[RPBE] lone Cu adatom on 1.5% biaxially compressed Co(0001): nearest Co neighbor distance in the transition-state geometry of the most favorable hop = 2.38 Å, adatom height at the transition state of the easiest hop, relative to the clean surface's outermost atom = 1.97 Å, Bader charge at the saddle point of the lowest-barrier hop = 0.02 e, abs(μ_spin) on the adatom (Hirshfeld, easiest-hop saddle) = 0.06 μ_B